Simulation summary

* Ag₂HgSiTe₄ (I4̄2m): r2SCAN formation energy -0.14 eV/atom
* Cu₃SSe₃Ta (R3m): PBEsol calculated smallest direct gap 2.026 eV
* Hg₂Mg₄SeTe₅ (P3m1): r2SCAN lattice constant a 4.556 Å, lattice constant c 22.22 Å, density 5.052 g/cm³, mean distance to the nearest neighbour 2.756 Å, shortest distance from Te to its first shell of neighbours 2.784 Å, longest distance from Te to its first shell of neighbours 2.844 Å
* lithium indium telluride (P3̄m1), +0.75% uniaxial strain along [11-20]: HSE06 lowest optical phonon at the zone centre (negative if imaginary) 82.65 cm⁻¹
* Cl₂FRb (P4/mmm), +1% uniaxial strain along [100]: r2SCAN lowest optical phonon at the zone centre (negative if imaginary) 57.45 cm⁻¹
* Al5P3Bi2 (R3m): PET-OMat-S (machine-learned potential) formation energy -0.22 eV/atom
* Cr₄TaTi (F4̄3m), +2% biaxial strain in the (110) plane: r2SCAN lowest optical phonon at the zone centre (negative if imaginary) 168.9 cm⁻¹
* AsInO₃ (Pna2₁): MACE-MPA-0 (machine-learned potential) (remark: without LO-TO splitting) highest zone-center phonon frequency 605 cm-1
* half-Heusler MgNaP: PBEsol formation energy -0.51 eV/atom
* Cl₆LiTc (C2/m): rVV10 formation energy -1.06 eV/atom
* Sn3NO4F3 (R3), at 10 GPa: HISS (remark: without LO-TO splitting) highest zone-center phonon frequency 1521 cm-1
* Pt₅Ru (Cmmm): MACE-MPA-0 (machine-learned potential) shear modulus (Hill average) 85.46 GPa, Young's modulus (Hill average) 231.4 GPa, Poisson's ratio (Hill average) 0.354, longitudinal speed of sound in a polycrystal 4.406 km/s, transverse speed of sound in a polycrystal 2.096 km/s, elastic Debye temperature 282.6 K